First-principles data

[HSE06] InS (Pnnm), Al substituting for S, 1 in 16: calculated gap between filled and empty levels = 0.000 eV